amorphous InGaZnO4 cooled from the melt at 3 K/ps, In atom (neighbours O at 2.04, 2.07, 2.11 and 2.11 Å; nearest metal Zn at 3.16 Å; 3.92 Å from the defect) at an O vacancy (charge +2; the missing O was bonded to 3 Ga; nearest metals Ga at 1.7 Å, Ga at 2.1 Å, Ga at 2.7 Å, Ga at 2.7 Å and In at 3.3 Å); r2SCAN (remark: such values missed their lab check, which had only other elements; a learned potential made the glass; includes a lasting rearrangement of the glass); quadrupole coupling C_Q of ¹¹⁵In: -217 MHz; field-gradient asymmetry η: 0.24